Simulation summary

| crystal | symmetry | case | experiment | functional | result |
|---|---|---|---|---|---|
| Co2B | P6222 | double counting: fixed, kelvin: 600 | Co2B (I4/mcm): band gap = 0 eV (a metal, no gap) | r²SCAN+DMFT at 600 K with a fixed double counting, paramagnetic | energy gap from paramagnetic DMFT 0.0 eV |
| Cs3Ga2AlTe6 | I4/mcm | - | - | r²SCAN+rVV10 | shear elastic modulus 12 GPa; modulus of elasticity in tension 31 GPa |
| Bi8Gd4Li2O19 | C2 | - | - | r2SCAN | volumetric mass density 7.63 g/cc; decomposition energy ΔEd (compound minus competing phases) 63 meV/atom; E_coh 4.84 eV atom⁻¹ |
| half-Heusler ZrCoSb | F-43m | - | - | HSE06 | theoretical Eg (direct) 2.53 eV |